First-principles data

rev-vdW-DF2 predicts that the reaction Al(acac)(CH3)* → Al(CH3)* + acac* on Ru(0001) (acac: acetylacetonate) (remark: this method missed its lab check) has an activation barrier relative to the adsorbed reactant of 1.17 eV.
rev-vdW-DF2//r2SCAN+rVV10 predicts that an inhibitor layer of aniline (bound by aniline + OH* → C6H6N* + H2O) on wurtzite CoO(0001) with 5.7 bridging OH per nm² (a model of cobalt's native oxide) (1.40 nm² cell) (remark: r2SCAN+rVV10 missed its lab check on layers' densities and losses; this method nearly closes the oxide's gap) has a saturation coverage, until sites run out or further molecules gain over 0.5 eV less than the first of 3.6 molecules per nm².
r2SCAN on HSE06 geometries predicts that interstitial N next to interstitial N in monoclinic HfO2 (P21/c) (charge -1, spin 1/2, about Ci symmetry, nucleus: N with 1 N at 1.16 Å and 3 Hf at 2.12 to 2.82 Å, part of the defect and with the most spin, mean of 2 alike) (remark: in a test radical the isotropic part was over 25% off the all-electron value) has an a_iso(¹⁴N) of 11.0 MHz and a dipolar hyperfine coupling T of ¹⁴N (A∥ = A_iso + 2T) of 19.4 MHz.
ωB97M-V/SMD//B3LYP-D4 gives the aqueous cleavage of the Sn-O bond of Sn(OH)3-OZn(OH)(H2O)2 (a cluster model of an oxide of In, Ga, Zn or Sn, such as IGZO or ITO) by H3PO4 (3 additional explicit waters, etchant concentration 1 mol/L, via initial coordination of the entering group to the metal) (remark: this method missed its lab check; no saddle was found, so a constrained structure stands in for it; includes the metal's uptake of water; the metal may hold too few waters; forms with a further bridge, which can be much lower, were left out) a Gibbs free energy of the first transition state (Sn-O bond formation) relative to the separated reactants at 25 °C of -91.0 kJ/mol.
PBE0-D3(BJ)//ωB97X-D3(BJ) predicts that the WF2⁺ + S + 2e⁻ channel in electron ionization of gaseous WSF2 (remark: not checked against measurements) has a 0 K thermochemical limit for the reaction of 13.78 eV.
LAK on r2SCAN geometries predicts that an O atom (bonded to 4 In; 3.05 Å from the defect) at interstitial H (charge -1; as a hydroxyl; nearest metals In at 2.6 Å, In at 2.6 Å, In at 2.8 Å, In at 2.9 Å and In at 3.0 Å) in amorphous form of In2O3 (remark: such values missed their lab check; a learned potential made the glass; it may ionize in a larger cell; metals trap two of the electrons, and in HSE06 such forms are almost never as stable as charge +1; includes a lasting rearrangement of the glass) has a ¹⁷O quadrupolar coupling constant C_Q of -0.92 MHz.
r²SCAN predicts that an O atom (bonded to 2 Ga; to 2 Ga and 1 Zn without the defect; 2.57 Å from the defect) at an O vacancy (charge +2; the missing O was bonded to 1 In, 2 Ga and 1 Zn; nearest metals In at 2.4 Å, Ga at 2.5 Å, Zn at 2.5 Å, Ga at 2.7 Å and Ga at 3.3 Å) in a-InGaZnO4 at a low density of 5.53 g/cm³ (remark: such values missed their lab check; a learned potential made the glass; the sign means little, as η is near 1) has a ¹⁷O quadrupolar coupling constant C_Q of 4.68 MHz and a η_Q of 0.95.
HSE06 predicts that the polar Pca2₁ phase of Hf0.5Zr0.5O2 with 12.5 cat.% In and 12.5 cat.% Nb (at zero stress, single quasirandom Hf12Zr12In4Nb4O64 supercell without domain walls, tensor axes: 1 long axis, 3 along P (P = 0 in fluorite)) (remark: not checked against measurements) has a piezoelectric coefficient e33 of -1.84 C/m², a piezoelectric coefficient e31 of -3.48 C/m², a piezoelectric coefficient e32 of -2.04 C/m², a piezoelectric coefficient e15 of -0.57 C/m² and a piezoelectric coefficient e24 of 0.54 C/m².
transition-state theory on ωB97M-V//PBE0-D3(BJ) gives the gas-phase reaction SiH3(NHiPr) → SiH2 + iPrNH2 (remark: not checked against measurements) a log10[k∞(200 °C)/s⁻¹] of -18.9, a log10[k∞(300 °C)/s⁻¹] of -13.3 and a log10[k∞(400 °C)/s⁻¹] of -9.3.
rev-vdW-DF2 predicts that C2H2(ads) → 2 CH(ads) on CoSi(100) with Co/Si termination has a d_TS(C–C) of the breaking bond of 2.10 Å, a magnitude of the TS imaginary frequency with the slab atoms held fixed of 248 cm⁻¹, a net QTAIM charge on the adsorbate in the transition state of -1.89 e and a ZPE(TS) − ZPE(reactant state) of -0.08 eV.
PBEsol predicts that Ce-doped polar orthorhombic HfO2 (Pca2₁) with Ce on 9.38% of cation sites (fully relaxed, single Hf29Ce3O64 SQS) (remark: not checked against measurements) has an average ion-clamped dielectric constant ε_∞ of 5.41.
DD-PBE0 on HSE06 geometries gives Ge on Si's site next to Zn on Si's site in diamond cubic Si (Fd-3m) (charge -1, spin 1/2, about Cs symmetry, nucleus: Si with 3 Si at 2.33 to 2.36 Å and 1 Zn at 2.35 Å, 3.88 Å from the atom with the most spin, mean of 2 alike) (remark: sensitive to the k-mesh; the isotropic part lacks core polarization) an isotropic hyperfine constant a(²⁹Si) of -8.96 MHz and an axial spin-dipolar term b of the ²⁹Si A-tensor (A∥ = a_iso + 2b) of -4.03 MHz.
BEEF-vdW on rescaled rev-vdW-DF2 geometries gives S in place of one Rh atom 4.5 Å below the stepped Rh(211) surface (remark: the same calculation in rev-vdW-DF2 missed its lab check on pure metals; run without spin, though it may be magnetic) an energy to replace one rhodium atom with sulfur, using gaseous H2S minus H2 as the source and solid rhodium as the sink of 1.20 eV.
RPBE gives the B interstitial at the Σ3 [1-10](111) symmetrical tilt boundary of bcc Mo (boron at an areal density of one atom per 0.17 nm² of interface, tensile loading normal to the interface at 0 K, no transverse strain allowed, 30-site bicrystal with a minimum width of 4.5 Å and interfaces 14 Å apart) (remark: not checked against measurements) an ideal tensile strength change vs. pristine GB of -11.7 %.
CCSD(T)//ωB97X-D3(BJ) predicts that the gas-phase dissociative electron attachment e⁻ + tBuCHO → (CH3)3CCO⁻ + H (parent molecule: 2,2-dimethylpropanal) (remark: not checked against measurements) has a 0 K thermochemical limit for the reaction of 3.27 eV.
r2SCAN on r2SCAN+rVV10 geometries gives the reaction Si-O + H2 → Si-H + H-O of one molecule with one Si-O bond in phosphosilicate glass with one P to eight Si (modelled as Si32P4O74) (at one 1.63 Å bond picked for a low transition state, with the attacked Si bonded to 4 O, and the leaving O to 2 Si at an angle of 132° to the bond) (remark: the same calculation in r2SCAN+rVV10 missed its lab check on reaction energies; the glass is a bond-switching model) an energy change on reaction, starting from the free gas and the gas-free glass (negative when favoured) of 0.90 eV.
transition-state theory on rev-vdW-DF2//r2SCAN+rVV10 gives the reaction MoCl5 → MoCl4* + Cl* on clean (111) surface of platinum (1.07 nm² periodic slab, gas held at 10 Pa) (remark: this method missed its lab check on sticking probabilities; includes a change of the surface's moments; its electronic state is in doubt) an Arrhenius activation energy of the reaction from the adsorbed state at 250 °C of 0.17 eV, a common logarithm of the forward reaction rate coefficient (per second, from the adsorbed state) at 250 °C of 11.3 and a log10 of the site-normalized forward reaction rate in s⁻¹ at 250 °C, treating the reaction as irreversible of 4.1.
rev-vdW-DF2 gives Al(N(CH3)2)2Cp adsorbed on the Al/Ni-terminated NiAl(110) surface (remark: this method missed its lab check) a formation energy relative to gas-phase Al(N(CH3)2)2Cp of -2.49 eV and an E_form using solid Al and CH4, NH3 and H2 gases as references of 6.73 eV.
PBE0-D3(BJ)//ωB97X-D3(BJ) predicts that the gas-phase dissociative electron attachment e⁻ + Zn(NEtMe)2 → Zn(NEtMe)⁻ + NEtMe (remark: not checked against measurements) has a 0 K thermochemical limit for the reaction of 1.60 eV.
rev-vdW-DF2 on r2SCAN+rVV10 geometries predicts that Sr single atom on divacancy-defective freestanding h-BN monolayer (remark: the same calculation in r2SCAN+rVV10 missed its lab check) has a binding energy at the global-minimum site with respect to the free atom, positive if bound of 6.05 eV, an energy at the top of the pass-through barrier, relative to the atom far from the sheet of -2.37 eV, a ΔE at the most stable site, relative to an adatom on the defect-free sheet of -5.82 eV and a saddle-point energy for permeation through the sheet, relative to an adatom on the pristine sheet of -2.14 eV.
r2SCAN-D4//ωB97X-D3(BJ) predicts that gaseous VO(OMe) (name: methoxooxovanadium) (remark: not checked against measurements) has an IE_v of 8.02 eV, an adiabatic ionization energy of 7.29 eV, an E(neutral) − E(anion) with both at the neutral equilibrium geometry of 1.30 eV, an EA (adiabatic) of 1.51 eV and a vertical detachment energy (VDE) of the anion of 1.45 eV.
ωB97M-V//ωB97X-D3(BJ) gives the gas-phase dissociative ionization e⁻ + Ti(NMe2)2 → Ti(NMe2)⁺ + NMe2 + 2 e⁻ (remark: not checked against measurements) a 0 K thermochemical limit for the reaction of 9.26 eV.
non-spin-polarized r2SCAN+rVV10//rev-vdW-DF2 gives the reaction Ir(CH2CHCH2)* → Ir* + CH2CHCH2* on IrAl(110) (remark: the same calculation in rev-vdW-DF2 missed its lab check; these minima needn't be the lowest) an E_a,fwd (from the adjacent pre-TS minimum) of 0.633 eV and an E_a,rev from the local minimum directly following the TS of 0.261 eV.
r2SCAN+rVV10//rev-vdW-DF2 gives the surface reaction cyclo[CH2CH2CH2CH2CH2CH2CH2CH2](ads) → cyclo[CH2CH2CH2CH2CH2CH2CH2CH](ads) + H(ads) on Cu(111) (remark: the same calculation in rev-vdW-DF2 missed its lab check) an activation barrier relative to the adsorbed reactant of 1.46 eV and a transition-state energy referenced to the vapor-phase reactant of 0.66 eV.